{"formula": "MgAg6", "sg": "R-3m", "xc": "DFT-r2SCAN", "average atomic basin volume of magnesium from Bader analysis [Å³]": 6.2, "average atomic basin volume of silver from Bader analysis [Å³]": 19.4}
{"formula": "BiMn2PtO8", "sg": "Cmmm", "xc": "r²SCAN+U", "average atomic basin volume of bismuth from Bader analysis [Å³]": 12.7, "average atomic basin volume of manganese from Bader analysis [Å³]": 7.4, "average atomic basin volume of platinum from Bader analysis [Å³]": 12.1, "average atomic basin volume of oxygen from Bader analysis [Å³]": 11.6}